Q: What does r2SCAN+rVV10 give for an antimony dopant on a sulfur site (next to 1 Cu and 3 Ti) in CrTi₃Cu₂S₈ (space group R-3m) (1 in every 16 substituted) (remark: not the ground state)?
A: The DOS within ~0.4 eV of EF is 0.357 states/eV per atom and the largest on-site spin moment is 2.861 μB.

Q: What does AM05 give for neutral antisite gold on the indium sublattice in In₃AuCa₃Ge₂ (space group P31m) (27-atom supercell)?
A: The DOS within ~0.4 eV of EF is 0.282 states/eV per atom.

Task: estimate the r2SCAN+rVV10 result for Cu₁₁NiLa (space group P-1).
Answer: DOS within ~0.4 eV of EF 0.359 states/eV per atom

Q: What does r2SCAN-L give for ZrHf₃C₂Te₂ (space group P3m1)?
A: The DOS within ~0.4 eV of EF is 0.244 states/eV per atom.

Task: estimate the HSE06 hybrid DFT result for neutral antisite aluminum on the hafnium sublattice in Al₃Ni₄Hf (space group P4/mmm) (32-atom supercell).
Answer: DOS within ~0.4 eV of EF 0.356 states/eV per atom

Task: estimate the r2SCAN+rVV10 result for an iron dopant on an iridium site in Sn₄IrRuCa₂ (space group Amm2) (1 in every 4 substituted).
Answer: DOS within ~0.4 eV of EF 0.439 states/eV per atom, spin polarisation near the Fermi level -3.41 %, M_tot per cell 2.344 μB and largest on-site spin moment 2.631 μB

Task: estimate the r2SCAN meta-GGA result for an yttrium dopant on a uranium site in InCo₂U₂ (space group P4/mbm) (1 in every 12 substituted).
Answer: DOS within ~0.4 eV of EF 1.496 states/eV per atom

Q: What does r2SCAN+rVV10 give for a gallium dopant on a germanium site in Heusler Co₂FeGe (space group Fm-3m) (1 in every 8 substituted)?
A: The DOS within ~0.4 eV of EF is 0.205 states/eV per atom, the spin polarisation near the Fermi level is 48.74 %, the M_tot per cell is 47 μB and the largest on-site spin moment is 3.115 μB.